Simulation summary

PET-MAD-S 1.6 (machine-learned potential) gives In2GaNAs2 (Imm2) a volume per atom of 21.7 Å^3/atom.
PET-MAD-S 1.6 (machine-learned potential) predicts that CdZnTe2 (Pmm2) (+1% biaxial strain in the (001) plane) has an energy difference ΔE with respect to the unstrained lattice of 1.000 meV per atom and a mean biaxial stress (tension positive) of 0.494 GPa.
PBE gives ZrCrN2 (P4/mmm) a softest optical mode frequency at q = 0 (negative if unstable) of 162.5 1/cm.
r2SCAN predicts that La2LuInO6 (R3) has a reciprocal of the direction-averaged inverse hole effective mass of 1.835 m_e.
PBE gives CrFeSi (P21/m) a volume per atom of 11.8 Å^3/atom.
PET-OMAD-S (machine-learned potential) gives Cd2STe (P3m1) (+0.75% biaxial strain in the (0001) plane) a volume per atom of 29.5 Å^3/atom.
rVV10 predicts that HfSnSe2Te2 (P3m1) has a volume per atom of 29.7 Å^3/atom.
Tersoff (force field) gives Ge3Si5 (Cmm2) (+0.8% uniaxial strain along [010]) a volume per atom of 21.0 Å^3/atom.